Computed values

formula	space group	case	functional	remark	result
α-cristobalite SiO$_2$(101) surface with 4.9 single silanol groups per nm²	-	band of the skeletal bend at CH bonded to two C and O (mixed with the skeletal bend at Hf bonded to five O; the lower in wavenumber of 2 such; one mode per cell) at the reacting site after the step O-H* + Hf(OiPr)4 → O-Hf(OiPr)3* + iPrOH, 1.6 nm² surface cell	r2SCAN+rVV10	such values missed their lab check in r2SCAN+rVV10; the product may have lower forms	harmonic vibrational frequency 348 cm^-1; harmonic frequency ω of the deuterated analog (D for H) 301 cm^-1
bare Ir(111)	-	band of the rock of CH3 bonded to Si (the 3rd highest in wavenumber of 3 such; one mode per cell) at the reacting site before the step SiMe3* → SiMe2* + Me* (earlier: SiMe3(NMe2) dissociates at its bond to NMe2), 1.0 nm² cell	GGA-PBEsol	such values missed their lab check in r2SCAN+rVV10	harmonic vibrational frequency 634 cm^-1
β-Si$_3$N$_4$(0001) with NH$_2$ and NH coverages of 6.0 and 6.0 nm⁻²	-	gain peak (mostly the antisymmetric N-H stretch of weakly hydrogen-bonded NH2 bonded to Hf and Si) in the infrared difference spectrum (after less before, reacting groups only, field normal to the surface, 20 cm-1 line width) of the step N-H* + Hf(NMe2)4 → N-Hf(NMe2)3* + HNMe2, 1.5 nm² surface cell	r2SCAN+rVV10	such values missed their lab check in r2SCAN+rVV10; the product may have lower forms	harmonic vibrational frequency 3524 cm^-1
hydroxylated monoclinic HfO2(-111), with 2.3 terminal OH and 2.3 bridging OH per nm²	-	band of the O-H stretch of hydrogen-bonded OH bonded to two Hf (2 modes per cell) at the reacting site before the step O-H* + Si2Cl6 → O-Si(SiCl3)Cl2* + HCl (SiCl3 = trichlorosilyl), 1.3 nm² cell	rev-vdW-DF2	such values missed their lab check in r2SCAN+rVV10	intensity-weighted ⟨ν̃_harm⟩ 2947 cm^-1
otherwise hydrogen-covered silicon (110) face	-	band of the Si-H stretch of SiH bonded to three Si (3 modes per cell) beside the reacting site before the step SiHCl3(g) → SiCl3* + H* (at two bonded surface atoms (bare Si and bare Si)), 1.3 nm² surface cell	GGA-PBEsol	-	intensity-weighted ⟨ν̃_harm⟩ 2075 cm^-1
wurtzite ZnO	P63mc	Na on Zn's site next to S on O's site, charge +1, C1 symmetry, local vibrational mode: the highest of 3 found about its light atoms, mainly a stretch of O-S	HSE06 at r2SCAN's lattice	its lab check passed, but had no case like this	harmonic frequency 713 cm^-1
Ru(0001) (clean)	-	band of the twist of CH2 bonded to N and Ru (mixed with the rock of CH2 bonded to N and Ru; rock of CH3 bonded to N; one mode per cell) at the reacting site after the step NMe2* → MeN=CH2* + H* (earlier: NMe2 is adsorbed alone), 1.0 nm² surface cell	r2SCAN+rVV10	such values missed their lab check in r2SCAN+rVV10; the product may have lower forms	harmonic vibrational frequency 1150 cm^-1; harmonic frequency ω of the deuterated analog (D for H) 915 cm^-1
wurtzite GaN	-	F$_\text{i}$–Cd$_\text{Ga}$ pair, charge -1, C1 but nearly Cs symmetry, local vibrational mode: the 2nd highest of 8, mostly of atoms other than the defect's F	HSE06 at r2SCAN's lattice	-	harmonic frequency 785 cm^-1
cubic BAs	F-43m	Be on B's site next to interstitial H, charge 0, Cs symmetry, local vibrational mode: the highest of 5, mainly a stretch of Be-H	RPBE at r2SCAN's lattice	-	harmonic wavenumber for a supercell of 64 lattice sites with single-k-point sampling 1866 cm^-1
bixbyite In$_2$O$_3$	Ia$\bar{3}$	Li$_\text{In}$ center, charge 0, C2 symmetry, local vibrational mode: the highest of 3, mainly a stretch of O-O	PBEsol at r2SCAN's lattice	its lab check passed, but had no case like this	harmonic wavenumber for a supercell of 80 lattice sites with single-k-point sampling 804 cm^-1
zinc-blende GaP	-	V$_\text{Ga}$–Si$_\text{Ga}$ pair, charge -2, Cs symmetry, local vibrational mode: the 2nd highest of 4	RPBE at r2SCAN's lattice	-	harmonic wavenumber for a supercell of 64 lattice sites with single-k-point sampling 439 cm^-1